TlCu4S3 (thallium copper sulfide) in #123 by r²SCAN -> E_f -0.3 eV atom⁻¹
Mo3ReS8 in Pmm2 by PBE+D3(BJ) -> E_f -0.9 eV atom⁻¹
FeRu in P4/mmm by GGA-PBE (remark: doubtful) -> E_f 0.2 eV atom⁻¹
Pb2TiMoO6 in P4/mmm by r²SCAN (remark: doubtful: it includes the strain energy of another functional's geometry) -> E_f -2.2 eV atom⁻¹
intermetallic Ni3In4 in #139 by DFT-LDA -> E_f -0.1 eV atom⁻¹
ScTiC2 (scandium titanium carbide) in #166 by GGA-PBEsol -> E_f -0.6 eV atom⁻¹
BaZrTe3 (barium zirconium telluride) in #194 by GGA-PBEsol (remark: doubtful: it includes the strain energy of another functional's geometry) -> E_f -1.2 eV atom⁻¹
intermetallic Fe2CoNi in #47 by PET-OMat-S (machine-learned potential) -> E_f 0.0 eV atom⁻¹
ordered Sn0.5Ge0.5HfO4 in #35 by GGA-PBEsol -> E_f -2.6 eV atom⁻¹
GeMoS2Se2 in Cm by PET-OMat-S (machine-learned potential) (remark: doubtful: it includes the strain energy of another functional's geometry) -> E_f -0.3 eV atom⁻¹
ZnB2ZrO6 in #148 by MACE-MPA-0 (machine-learned potential) -> E_f -2.6 eV atom⁻¹
η2-AlCu, started as C2/m by PBE+D3(BJ) (remark: doubtful: it includes the strain energy of another functional's geometry) -> E_f -0.2 eV atom⁻¹; vs observed: formation enthalpy = -9.5 kcal/mol (298 K)
ordered Hf0.5Zr0.5S2 in #59 by GGA-PBE -> E_f -1.3 eV atom⁻¹
ordered Cs0.5Li0.5NbO3 in #146 by GGA-PBE -> E_f -2.6 eV atom⁻¹
LaScTa2O8 (lanthanum scandium tantalum oxide) in #5 by MACE-MPA-0+D3(BJ) (machine-learned potential) -> E_f -3.4 eV atom⁻¹
NbWMo2S8 in P-6m2 by DFT-LDA (remark: doubtful: it includes the strain energy of another functional's geometry) -> E_f -1.2 eV atom⁻¹